Simulation summary

Calculations on Al on Au's site in AuAl2 (Fm-3m) with r2SCAN + dilute-defect thermodynamics with r2SCAN vibrations (remark: not checked against measurements) yield a log10 of the equilibrium defect concentration per lattice site at 400 °C in the stoichiometric crystal of -10.1, a log10 of the equilibrium defect concentration per lattice site at 400 °C with 0.2 at.% excess Al of -2.7 and a log10 of the equilibrium defect concentration per lattice site at 400 °C with 0.2 at.% excess Au of -17.5.
Calculations on antisite Si on the Lu sublattice (SiLu) in LuSi (#63) with RPBE + dilute-defect thermodynamics with r2SCAN vibrations (remark: not checked against measurements) yield a log10 of the equilibrium defect concentration per lattice site at 400 °C in the stoichiometric crystal of -16.5, a log10 of the equilibrium defect concentration per lattice site at 400 °C with 0.2 at.% excess Lu of -38.1 and a log10 of the equilibrium defect concentration per lattice site at 400 °C with 0.2 at.% excess Si of -2.7.
With RPBE + dilute-defect thermodynamics with r2SCAN vibrations, we obtain for a vacant Al site (VAl) in Al5Mo (#167) (Wyckoff multiplicity 12, site symmetry 3.) (remark: the same calculation in r2SCAN missed its lab check on diffusion in compounds) a log10 of the equilibrium defect concentration per lattice site at 400 °C in the stoichiometric crystal of -6.9, a log10 of the equilibrium defect concentration per lattice site at 400 °C with 0.2 at.% excess Al of -7.5 and a log10 of the equilibrium defect concentration per lattice site at 400 °C with 0.2 at.% excess Mo of -4.9.
With r2SCAN + dilute-defect thermodynamics with r2SCAN vibrations, we obtain for antisite W on the Al sublattice (WAl) in Al5W (#182) (special position with point symmetry .2. and multiplicity 6) (remark: not checked against measurements) a log10 of the equilibrium defect concentration per lattice site at 400 °C in the stoichiometric crystal of -14.6, a log10 of the equilibrium defect concentration per lattice site at 400 °C with 0.2 at.% excess Al of -22.7 and a log10 of the equilibrium defect concentration per lattice site at 400 °C with 0.2 at.% excess W of -5.0.
With RPBE + dilute-defect thermodynamics with r2SCAN vibrations, we obtain for antisite Si on the Mo sublattice (SiMo) in Mo5Si3 (#140) (Wyckoff site with 4 equivalent positions per conventional cell, point symmetry -42m) (remark: not checked against measurements) a log10 of the equilibrium defect concentration per lattice site at 400 °C in the stoichiometric crystal of -9.1, a log10 of the equilibrium defect concentration per lattice site at 400 °C with 0.2 at.% excess Mo of -14.4 and a log10 of the equilibrium defect concentration per lattice site at 400 °C with 0.2 at.% excess Si of -2.7.
Calculations on a native Si interstitial (Si_i) in LaSi2 (#141) (lowest-energy non-dumbbell interstitial found, in an open site) with PBEsol + dilute-defect thermodynamics with r2SCAN vibrations (remark: not checked against measurements) yield a log10 of the equilibrium defect concentration per lattice site at 400 °C in the stoichiometric crystal of -15.3, a log10 of the equilibrium defect concentration per lattice site at 400 °C with 0.2 at.% excess La of -20.5 and a log10 of the equilibrium defect concentration per lattice site at 400 °C with 0.2 at.% excess Si of -13.5.
With RPBE + dilute-defect thermodynamics with r2SCAN vibrations, we obtain for antisite Al on the Mo sublattice (AlMo) in Al8Mo3 (#12) (4-fold Wyckoff position with m symmetry, in the setting with β = 101°) (remark: not checked against measurements) a log10 of the equilibrium defect concentration per lattice site at 400 °C in the stoichiometric crystal of -12.4, a log10 of the equilibrium defect concentration per lattice site at 400 °C with 0.2 at.% excess Al of -2.7 and a log10 of the equilibrium defect concentration per lattice site at 400 °C with 0.2 at.% excess Mo of -21.1.
With r2SCAN + dilute-defect thermodynamics with r2SCAN vibrations, we obtain for antisite Pd on the Si sublattice (PdSi) in Pd2Si (#189) (crystallographic site, multiplicity 2, oriented site-symmetry symbol -6.., lowest-energy form of this kind found) (remark: not checked against measurements; the vibrations may not be converged with the k-points; the crystal distorts easily, so it may depend on the cell; may be far off, as the crystal is nearly unstable) a log10 of the equilibrium defect concentration per lattice site at 400 °C in the stoichiometric crystal of -11.6, a log10 of the equilibrium defect concentration per lattice site at 400 °C with 0.2 at.% excess Pd of -2.9 and a log10 of the equilibrium defect concentration per lattice site at 400 °C with 0.2 at.% excess Si of -21.6.